When the β-Mo2N (101)/rhombohedral InF3 (01-12) interface is calculated with r2SCAN+rVV10, the minimum interfacial distance is 2.12 Å and the interface dipole is -1.32 eV.

We ran HSE06+SOC on the Ga0.3125In0.6875As–Al0.5625Ga0.4375As0.6875Sb0.3125 heterointerface on a (001) In0.25Ga0.75As substrate and found that its conduction band offset of Al0.5625Ga0.4375As0.6875Sb0.3125 with respect to Ga0.3125In0.6875As is 1.02 eV, its valence band offset of Ga0.3125In0.6875As with respect to Al0.5625Ga0.4375As0.6875Sb0.3125 is 0.0299 eV, its computed band gap of Ga0.3125In0.6875As is 0.505 eV and its computed band gap of Al0.5625Ga0.4375As0.6875Sb0.3125 is 1.56 eV.

We ran r2SCAN+rVV10 with HSE06 band edges on Au (111) bonded to corundum-type In2O3 (01−12) and found that its Ec − EF at the interface is 0.378 eV.

We ran r2SCAN+rVV10 on the cubic CdSe (110)/chalcopyrite ZnSnSb2 (110) interface and found that its interfacial work of separation is 1.04 J m-2, its minimum interfacial distance is 2.47 Å and its interface dipole is 0.205 eV.

When R-3c AlF3(10-11) on P63/mmc BN(0001) is calculated with r2SCAN+rVV10 with HSE06 band edges, the valence band offset of AlF3 with respect to BN is -7.31 eV and the conduction band offset of AlF3 with respect to BN is -2.08 eV.

We ran r2SCAN+rVV10 with HSE06 band edges on a film of fcc Au (110) on rhombohedral Ga3PO7 (11-20) (remark: this method failed a lab check: a barrier's change between two metals on one substrate) and found that its Ec − EF at the interface is 2.60 eV and its EF − Ev at the interface is 2.87 eV.

When the cubic LaSn3 (100)/rhombohedral BaSnF6 (01-12) interface is calculated with r2SCAN+rVV10, the minimum interfacial distance is 2.27 Å and the interface dipole is -0.811 eV.

When the cubic AlSb (110)/half-Heusler YNiSb (110) interface is calculated with r2SCAN+rVV10, the interfacial work of separation is 1.86 J m-2, the minimum interfacial distance is 2.70 Å and the interface dipole is 0.541 eV.

When ZrSeS on PdSe2 is calculated with r2SCAN+rVV10 with HSE06 band edges, the conduction band offset of ZrSeS with respect to PdSe2 is -1.08 eV.

We ran r2SCAN+rVV10 with HSE06 band edges on the tetragonal Zr3GeO8 (001)/monoclinic ScTaO4 (010) interface and found that its valence band offset of Zr3GeO8 with respect to ScTaO4 is 0.159 eV and its conduction band offset of Zr3GeO8 with respect to ScTaO4 is 0.0816 eV.

When Hf1 Ti2 W1 [Fm-3m, No. 225] is calculated with r2SCAN meta-GGA, the calculated density is 10.80 g/cm³, the cohesive energy Ec is 5.78 eV/atom and the Fermi-level density of states is 1.376 per eV per atom.

We ran r2SCAN+rVV10 on the rhombohedral CaCO3 (10-14)/rhombohedral Y6WO12 (10-11) interface and found that its interfacial work of separation is 1.56 J m-2, its minimum interfacial distance is 2.22 Å and its interface dipole is -0.407 eV.

When Im-3m W(110) on C2/c SrAl4O7(001) is calculated with r2SCAN+rVV10, the minimum interfacial distance is 2.12 Å and the interface dipole is 1.72 eV.

When Fm-3m SrO(100) on R-3m CsICl2(12-32) is calculated with r2SCAN+rVV10, the interfacial work of separation is 0.219 J m-2, the minimum interfacial distance is 3.16 Å and the interface dipole is -0.137 eV.

When Ti on In2AsP (001) is calculated with r2SCAN with HSE06 band edges (remark: this method failed a lab check: a barrier's change between two contacts on one III–V crystal; this method failed a lab check: a barrier's change between two nitrides or other such compounds on Si or Ge), the Ec − EF at the interface is -0.0587 eV and the EF − Ev at the interface is 0.809 eV.

We ran r2SCAN with HSE06 band edges on V on BeTe (001) (remark: this method failed a lab check: a barrier's change between two contacts on one III–V crystal; this method failed a lab check: a barrier's change between two nitrides or other such compounds on Si or Ge) and found that its Ec − EF at the interface is 2.11 eV and its EF − Ev at the interface is 0.302 eV.